Calculated properties

## hexagonal Fe3GaAs (No. 187)
DFT-HSE06 results
theoretical band gap: 0.00 eV

## monoclinic MnHfSe4 (No. 10)
DFT-HSE06 results
theoretical band gap: 0.18 eV

## LiSr2CoN2 (P42/mnm)
GW (G0W0@r²SCAN) results
theoretical band gap: 0.61 eV

## Ba2Mn2As2O (C2/m)
DFT-HSE06 results
theoretical band gap: 1.62 eV

## Na2U2VS6 (C2/m)
DFT-HSE06 results
theoretical band gap: 1.73 eV

## monoclinic Tl2ZrBr2Cl4 (No. 12)
DFT-HSE06 results
theoretical band gap: 3.93 eV

## monoclinic Cs4V2O7 (No. 12)
DFT-HSE06 results
theoretical band gap: 5.14 eV

## trigonal NaMgScBr6 (No. 163)
r²SCAN+rVV10 results
theoretical band gap: 3.55 eV

## vacancy-ordered double perovskite rubidium hexachlorotitanate(IV) (No. 225)
DFT-HSE06 results
theoretical band gap: 3.45 eV

## La2Co2Sn (C2/c)
DFT-HSE06 results
theoretical band gap: 0.00 eV

## orthorhombic TbCu(SO4)(OH)3 (No. 62)
DFT-r2SCAN results
remark: 4f levels left out
theoretical band gap: 1.67 eV

## triclinic C10H4Br4N2 (No. 2)
DFT-HSE06 results
theoretical band gap: 4.52 eV

## B2 SmZn
DFT-r2SCAN results
remark: 4f levels left out
theoretical band gap: 0.00 eV

## DyAg(C2O4)(SO4)·H2O (C2/m)
DFT-HSE06 results
remark: 4f levels left out
theoretical band gap: 4.62 eV

## trigonal TlBeSbCl6 (No. 143)
DFT-HSE06 results
theoretical band gap: 4.75 eV

## LiInP2O7 (P21)
DFT-HSE06 results
theoretical band gap: 6.21 eV